Relaxed structures from a DFT study of Sn on Si's site next to Te on Si's site in Si (Fd-3m)

They can include metastable forms and reference structures, such as a clean host or a free molecule. Learned potentials proposed many of the starting structures, and made any amorphous part.

A periodic cell (Si254SnTe, charge +1, net moment 1 μB), relaxed in r2SCAN:
256
Lattice="-10.8885 10.8885 10.8885 10.8885 -10.8885 10.8885 10.8885 10.8885 -10.8885" pbc="T T T"
Si 9.526 9.529 -9.527
Si 10.894 8.174 -8.168
Si 9.537 6.819 -6.805
Si 9.526 12.248 -6.808
Si 6.806 14.962 -6.805
Si 8.157 8.168 -5.454
Si 13.608 8.164 -5.451
Si 5.446 5.454 -5.44
Si 10.885 10.888 -5.45
Si 8.165 13.606 -5.444
Si 5.452 16.305 -5.42
Si 9.532 4.087 -4.079
Si 6.806 6.812 -4.08
Si 12.248 6.803 -4.092
Si 4.081 9.528 -4.083
Si 9.51 9.532 -4.101
Si 6.791 12.249 -4.093
Si 4.078 14.953 -4.066
Si 4.09 4.116 -4.05
Si 13.599 5.411 -2.755
Si 5.446 2.726 -2.712
Si 8.162 5.444 -2.722
Si 2.72 5.464 -2.702
Si 5.441 8.168 -2.721
Si 10.863 8.158 -2.749
Si 2.721 10.887 -2.721
Si 8.143 10.886 -2.742
Si 5.442 13.6 -2.714
Si 2.723 16.313 -2.7
Si 4.084 1.364 -1.355
Si 20.415 1.36 -1.361
Si 1.361 4.083 -1.361
Si 6.806 4.086 -1.354
Si 12.248 4.074 -1.362
Si 14.983 6.75 -1.416
Si 9.521 6.805 -1.361
Si 1.363 9.526 -1.361
Si 6.8 9.529 -1.362
Si 12.202 9.551 -1.411
Si 4.08 12.244 -1.355
Si 9.491 12.258 -1.394
Si 6.798 14.974 -1.362
Si 4.08 17.692 -1.356
Si 1.357 20.414 -1.355
Si 9.537 1.36 -1.347
Si 4.083 6.816 -1.35
Si 1.36 14.961 -1.347
Si 13.414 7.971 -0.195
Si -0.002 0.001 0.002
Si 5.441 -0.002 0.003
Si 10.894 -0.002 0.008
Si 16.326 -0.001 0.006
Si 2.72 2.723 0.002
Si 8.157 2.712 0.002
Si 13.608 2.715 -0.002
Si 19.055 2.719 0.001
Si 0.002 5.443 0.001
Si 5.441 5.445 0.003
Si 10.863 5.416 -0.008
Si 16.33 5.432 0.002
Si 2.721 8.172 0.006
Si 8.157 8.163 -0.003
Si 0.006 10.89 -0.002
Si 5.441 10.886 0.002
Si 10.83 10.887 -0.041
Si 2.723 13.604 0.008
Si 8.155 13.615 -0.002
Si 0.009 16.341 0.002
Si 5.441 16.334 0.003
Si 4.08 -1.359 1.362
Si 9.526 -1.361 1.363
Si 14.969 -1.361 1.363
Si 1.365 1.356 1.36
Si 6.799 1.355 1.363
Si 12.251 1.358 1.365
Si 17.693 1.358 1.36
Si -1.343 4.064 1.358
Si 4.081 4.083 1.362
Si 9.51 4.065 1.366
Si 14.971 4.07 1.361
Si 1.363 6.805 1.36
Si 6.799 6.804 1.363
Si 12.202 6.754 1.385
Si -1.349 9.527 1.361
Si 4.082 9.529 1.363
Si 9.508 9.528 1.362
Si 1.363 12.247 1.365
Si 6.799 12.252 1.359
Si -1.344 14.988 1.366
Si 4.082 14.972 1.363
Si 1.366 17.699 1.363
Si 5.438 -2.717 2.722
Si 10.886 -2.721 2.723
Si 16.33 -2.72 2.721
Si 2.722 -0.001 2.721
Si 8.165 -0.001 2.722
Si 13.611 -0.002 2.721
Si 19.053 0 2.721
Si 0.01 2.711 2.723
Si 5.436 2.716 2.721
Si 10.885 2.716 2.722
Si 16.334 2.715 2.724
Si -2.69 5.411 2.733
Si 2.721 5.445 2.721
Si 8.143 5.424 2.72
Si 13.607 5.422 2.725
Si 10.83 8.125 2.721
Si 0.006 8.164 2.724
Si 5.441 8.168 2.721
Si -2.701 10.891 2.725
Si 2.723 10.887 2.721
Si 8.153 10.89 2.724
Si 0.005 13.613 2.722
Si 5.442 13.612 2.723
Si 2.722 16.333 2.722
Si -2.703 16.355 2.72
Si 9.526 -4.083 4.082
Si 14.973 -4.078 4.086
Si 1.362 -1.357 4.081
Si 6.805 -1.363 4.081
Si 12.253 -1.362 4.079
Si 17.687 -1.359 4.078
Si 4.078 1.359 4.081
Si 9.526 1.358 4.083
Si 14.967 1.358 4.081
Si 1.361 4.084 4.08
Si 6.791 4.072 4.083
Si 12.241 4.072 4.091
Si -1.353 6.804 4.084
Si 4.08 6.81 4.078
Si 9.491 6.772 4.092
Si 14.947 6.755 4.13
Si 1.363 9.531 4.081
Si 6.799 9.525 4.086
Si -4.034 9.551 4.13
Si 4.083 12.244 4.079
Si 9.522 12.245 4.079
Si -1.351 12.257 4.091
Si -4.051 15.007 4.092
Si 1.363 14.972 4.083
Si 12.114 9.377 4.218
Si 10.888 -5.444 5.444
Si 8.167 -2.722 5.442
Si 13.609 -2.721 5.446
Si 5.445 0.002 5.437
Si 10.898 0.001 5.434
Si 16.324 -0.002 5.438
Si 2.721 2.725 5.439
Si 8.165 2.722 5.44
Si 13.61 2.716 5.447
Si 0.004 5.444 5.444
Si 10.883 5.437 5.449
Si 5.442 5.452 5.434
Si 2.723 8.174 5.438
Si 8.155 8.163 5.449
Si 0.005 10.888 5.447
Si 5.442 10.889 5.446
Si -2.716 13.615 5.449
Si 2.72 13.6 5.434
Si -0.001 16.333 5.44
Si 5.443 16.331 5.442
Si 13.611 8.125 5.502
Si -2.696 8.158 5.469
Si -5.404 10.887 5.502
Si 10.843 10.885 5.489
Si 6.808 -4.087 6.801
Si 12.25 -4.083 6.806
Si 4.082 -1.361 6.792
Si 9.546 -1.365 6.786
Si 1.352 1.368 6.794
Si 6.806 1.361 6.796
Si 12.249 1.358 6.806
Si -1.366 4.087 6.8
Si 4.078 4.099 6.787
Si 9.522 4.077 6.81
Si -4.084 6.805 6.811
Si 1.36 6.819 6.795
Si 6.798 6.804 6.808
Si 12.24 6.772 6.841
Si -6.807 9.528 6.824
Si -1.344 9.532 6.822
Si 4.082 9.529 6.806
Si 9.493 9.52 6.839
Si 1.363 12.248 6.806
Si 6.804 12.248 6.806
Si -4.051 12.258 6.841
Si 4.086 14.952 6.786
Si 2.718 0.003 8.144
Si 8.198 0.01 8.134
Si 5.452 2.746 8.139
Si 2.723 5.466 8.147
Si 10.888 -8.167 8.167
Si 8.166 -5.445 8.166
Si 5.441 -2.72 8.155
Si 10.89 -2.722 8.165
Si -0.005 2.726 8.159
Si 10.892 2.722 8.167
Si -2.723 5.444 8.17
Si 8.166 5.447 8.166
Si -5.442 8.163 8.175
Si 0.009 8.168 8.175
Si 5.441 8.169 8.168
Si 10.883 8.164 8.177
Si -8.169 10.89 8.179
Si -2.703 10.886 8.189
Si 2.722 10.888 8.167
Si 8.146 10.89 8.186
Si -0.001 13.605 8.167
Si 5.443 13.607 8.165
Si 6.808 -6.81 9.524
Si 9.531 -4.087 9.524
Si 6.86 -1.374 9.473
Si 4.059 1.408 9.477
Si 9.536 1.361 9.526
Si 1.352 4.118 9.494
Si 6.805 4.088 9.527
Si -1.365 6.812 9.526
Si 4.08 6.81 9.526
Si 9.524 6.804 9.534
Si -4.083 9.529 9.533
Si 1.366 9.529 9.533
Si 6.793 9.526 9.539
Si 4.084 12.247 9.527
Si 5.638 0.196 10.694
Si 2.722 2.78 10.847
Si 8.177 -2.72 10.891
Si 8.193 2.746 10.88
Si -0.005 5.454 10.886
Si 5.447 5.453 10.885
Si -8.165 8.168 10.891
Si -2.724 8.168 10.891
Si 2.723 8.168 10.891
Si 8.164 8.169 10.891
Te 4.188 -1.467 12.143
Si 1.226 1.495 12.099
Si 6.859 -4.138 12.237
Si -1.395 4.116 12.242
Si -4.095 6.816 12.249
Si 1.357 6.811 12.248
Si 6.855 1.408 12.273
Si 4.081 4.102 12.251
Si 6.806 6.81 12.252
Si -0.046 2.767 13.608
Si 5.485 2.78 13.61
Si -2.742 5.463 13.612
Si 2.719 5.456 13.613
Si 5.638 -2.917 13.807
Sn 2.553 0.168 13.78
Si -4.084 4.083 14.971
Si 1.364 4.087 14.968
Si -6.805 6.805 14.969
Si 4.233 1.495 15.106
Si -2.723 2.722 16.333
Si 2.724 2.767 16.378
Si 1.364 1.357 17.698
Si -1.36 4.081 17.692

A periodic cell (Si254SnTe), relaxed in r2SCAN:
256
Lattice="-10.8885 10.8885 10.8885 10.8885 -10.8885 10.8885 10.8885 10.8885 -10.8885" pbc="T T T"
Si 9.526 9.529 -9.527
Si 10.894 8.174 -8.167
Si 9.537 6.818 -6.805
Si 9.525 12.249 -6.808
Si 6.805 14.966 -6.806
Si 8.156 8.169 -5.456
Si 10.884 10.89 -5.451
Si 10.89 5.447 -5.447
Si 5.448 5.454 -5.44
Si 13.609 8.166 -5.448
Si 8.163 13.607 -5.446
Si 5.448 16.306 -5.421
Si 4.09 4.114 -4.052
Si 9.534 4.088 -4.078
Si 6.806 6.811 -4.08
Si 12.249 6.805 -4.089
Si 4.081 9.528 -4.083
Si 9.509 9.531 -4.104
Si 6.791 12.249 -4.094
Si 4.079 14.95 -4.065
Si 13.601 5.414 -2.752
Si 5.448 2.726 -2.712
Si 10.89 2.719 -2.719
Si 8.164 5.446 -2.72
Si 2.721 5.462 -2.704
Si 5.442 8.169 -2.721
Si 10.865 8.162 -2.749
Si 2.72 10.886 -2.72
Si 8.144 10.886 -2.743
Si 5.44 13.598 -2.712
Si 2.723 16.311 -2.7
Si 4.085 1.363 -1.357
Si 14.973 1.36 -1.36
Si 1.361 4.083 -1.361
Si 6.806 4.086 -1.355
Si 12.249 4.077 -1.361
Si 4.084 6.815 -1.35
Si 9.526 6.805 -1.361
Si 14.978 6.752 -1.414
Si 1.361 9.525 -1.36
Si 6.801 9.529 -1.362
Si 12.201 9.548 -1.413
Si 4.08 12.242 -1.354
Si 9.492 12.257 -1.395
Si 6.798 14.974 -1.363
Si 4.081 17.692 -1.358
Si 1.358 20.413 -1.357
Si 9.537 1.361 -1.347
Si 1.36 14.961 -1.348
Si 13.39 7.955 -0.211
Si -0.002 0 0.001
Si 5.441 -0.003 0.002
Si 10.895 -0.001 0.008
Si 16.327 0 0.005
Si 2.721 2.723 0.001
Si 8.156 2.709 0.003
Si 13.609 2.718 0
Si 0.001 5.443 -0.001
Si 5.442 5.445 0.003
Si 10.865 5.417 -0.004
Si 16.331 5.441 0.001
Si 2.721 8.171 0.005
Si 8.159 8.162 -0.003
Si 0.003 10.889 0
Si 5.441 10.885 0.003
Si 10.834 10.889 -0.045
Si 2.722 13.603 0.008
Si 8.156 13.615 -0.004
Si 0.011 16.342 0.003
Si 5.441 16.334 0.002
Si 4.081 -1.36 1.361
Si 9.526 -1.361 1.363
Si 14.97 -1.361 1.362
Si 1.366 1.355 1.36
Si 6.798 1.354 1.364
Si 12.251 1.36 1.366
Si 17.692 1.36 1.359
Si -1.343 4.064 1.358
Si 4.081 4.083 1.362
Si 9.508 4.062 1.365
Si 14.97 4.077 1.362
Si 1.361 6.805 1.359
Si 6.801 6.804 1.363
Si 12.201 6.753 1.382
Si -1.356 9.528 1.362
Si 4.082 9.528 1.362
Si 9.513 9.527 1.361
Si 1.361 12.246 1.366
Si 6.801 12.251 1.359
Si -1.341 14.989 1.365
Si 4.082 14.971 1.363
Si 1.367 17.7 1.364
Si 5.438 -2.718 2.722
Si 10.887 -2.722 2.723
Si 16.329 -2.72 2.719
Si 2.723 -0.002 2.721
Si 8.164 -0.002 2.723
Si 13.611 -0.002 2.721
Si 19.052 0.001 2.72
Si 0.01 2.711 2.722
Si 5.435 2.715 2.722
Si 10.884 2.715 2.724
Si 16.332 2.718 2.723
Si -2.693 5.414 2.731
Si 2.72 5.446 2.72
Si 8.144 5.422 2.721
Si 13.602 5.427 2.73
Si 10.834 8.121 2.723
Si 0.003 8.166 2.723
Si 5.441 8.168 2.719
Si -2.706 10.896 2.73
Si 2.723 10.887 2.721
Si 8.157 10.888 2.722
Si 0.006 13.614 2.724
Si 5.443 13.611 2.723
Si 2.723 16.334 2.723
Si -2.701 16.354 2.721
Si 4.084 -4.083 4.083
Si 9.526 -4.084 4.083
Si 14.973 -4.08 4.085
Si 1.363 -1.357 4.083
Si 6.804 -1.363 4.083
Si 12.254 -1.363 4.078
Si 17.686 -1.359 4.076
Si 4.078 1.358 4.083
Si 9.525 1.358 4.083
Si 14.966 1.36 4.081
Si 1.36 4.085 4.08
Si 6.791 4.072 4.083
Si 12.242 4.071 4.09
Si -1.356 6.805 4.083
Si 4.08 6.812 4.077
Si 9.492 6.771 4.091
Si 14.95 6.754 4.131
Si -4.032 9.548 4.131
Si 1.361 9.532 4.081
Si 6.801 9.525 4.085
Si 4.084 12.243 4.078
Si 9.526 12.243 4.077
Si -1.35 12.256 4.09
Si -4.05 15.006 4.091
Si 1.363 14.973 4.083
Si 12.12 9.376 4.212
Si 8.167 -2.723 5.443
Si 13.609 -2.722 5.445
Si 5.444 0.001 5.44
Si 10.899 -0.001 5.434
Si 16.324 -0.001 5.438
Si 2.72 2.726 5.438
Si 8.163 2.72 5.441
Si 13.608 2.715 5.448
Si 0.002 5.447 5.442
Si 10.883 5.435 5.449
Si 5.44 5.454 5.432
Si 2.722 8.174 5.438
Si 8.156 8.161 5.449
Si 0.006 10.89 5.448
Si 5.443 10.888 5.445
Si -2.714 13.615 5.449
Si 2.722 13.599 5.433
Si 13.609 8.121 5.498
Si -2.696 8.162 5.467
Si -5.4 10.889 5.498
Si 10.848 10.881 5.483
Si 6.806 -4.085 6.804
Si 12.249 -4.084 6.806
Si 4.081 -1.361 6.799
Si 9.546 -1.364 6.786
Si 1.353 1.368 6.794
Si 6.805 1.36 6.8
Si 12.249 1.358 6.807
Si -1.367 4.088 6.798
Si 4.079 4.101 6.785
Si 9.521 4.076 6.811
Si -4.084 6.805 6.806
Si 1.36 6.818 6.795
Si 6.798 6.803 6.808
Si 12.241 6.771 6.84
Si -6.806 9.527 6.819
Si -1.341 9.531 6.823
Si 4.082 9.529 6.806
Si 9.496 9.519 6.836
Si 1.363 12.249 6.807
Si 6.805 12.249 6.806
Si -4.05 12.257 6.84
Si 4.085 14.952 6.786
Si 2.714 0.007 8.15
Si 8.195 0.008 8.137
Si 5.448 2.744 8.14
Si 2.723 5.466 8.145
Si 8.165 -5.444 8.167
Si 5.443 -2.722 8.163
Si 10.889 -2.723 8.165
Si -0.005 2.726 8.158
Si 10.891 2.72 8.169
Si -2.725 5.446 8.168
Si 8.164 5.445 8.168
Si -5.442 8.162 8.173
Si 0.011 8.169 8.176
Si 5.441 8.168 8.168
Si 10.883 8.162 8.176
Si -8.167 10.888 8.176
Si -2.702 10.886 8.188
Si 2.723 10.889 8.168
Si 8.148 10.888 8.184
Si 5.444 13.608 8.165
Si 9.526 -9.528 9.527
Si 6.806 -6.807 9.526
Si 9.528 -4.085 9.526
Si 6.857 -1.369 9.475
Si 4.061 1.408 9.476
Si 9.532 1.36 9.527
Si 1.353 4.117 9.494
Si 6.804 4.083 9.528
Si -1.365 6.811 9.526
Si 4.081 6.808 9.527
Si 9.524 6.803 9.534
Si -4.083 9.529 9.531
Si 1.367 9.529 9.534
Si 6.794 9.525 9.538
Si 5.654 0.219 10.678
Si 2.721 2.775 10.843
Si 8.167 -8.168 10.888
Si 8.169 -2.722 10.889
Si 8.192 2.745 10.884
Si -0.005 5.454 10.884
Si 5.447 5.45 10.885
Si -8.164 8.168 10.891
Si -2.724 8.169 10.89
Si 2.724 8.168 10.891
Si 8.164 8.168 10.891
Te 4.199 -1.479 12.132
Si 1.232 1.489 12.099
Si 6.857 -4.136 12.243
Si -1.393 4.114 12.242
Si 4.083 4.096 12.249
Si -4.094 6.815 12.248
Si 1.358 6.809 12.247
Si 6.856 1.409 12.271
Si 6.805 6.808 12.252
Si -0.04 2.761 13.604
Si 5.489 2.775 13.611
Si -2.741 5.462 13.611
Si 2.721 5.453 13.611
Si 5.654 -2.932 13.83
Sn 2.56 0.161 13.772
Si -4.084 4.083 14.971
Si 1.366 4.083 14.966
Si 4.234 1.489 15.1
Si -2.721 2.72 16.331
Si -5.444 5.443 16.331
Si 0.001 5.442 16.331
Si 2.728 2.761 16.372
Si 1.366 1.355 17.694
Si -1.36 4.081 17.692
Si 0.001 2.72 19.053
